Task: estimate the r²SCAN+U+rVV10 result for Cl4 Cs2 I2 V1 in Immm, #71.
Answer: n-type DOS effective mass 1.5 mₑ, effective density of states in the conduction band at 300 K 4.5e+19 per cm³, energy separation to the next conduction band of the same spin 0.19 eV, separation between E_c↑ and E_c↓ 0.93 eV, hole mass 1.6 mₑ and density of states effective mass of holes 2.2 mₑ

Q: What does r2SCAN meta-GGA give for aragonite-type LaBO3?
A: The hole effective mass along b is 1.0 mₑ, the m_h* (∥ c) is 3.0 mₑ and the a-axis hole effective mass is 29 mₑ.

Q: What does r²SCAN+rVV10 give for Ce1 Rb1 Te4 in P4/nbm, #125?
A: The mean net atomic charge of Rb from Bader analysis is 0.79 e, the mean net atomic charge of Ce from Bader analysis is 1.66 e and the mean net atomic charge of Te from Bader analysis is -0.61 e.

Task: estimate the r2SCAN meta-GGA result for Co7 Ni2 Zr3 in R-3m, #166.
Answer: ρ × λ (worst axis) 22.7 ×10⁻¹⁶ Ω m² and transport spin polarisation 33 %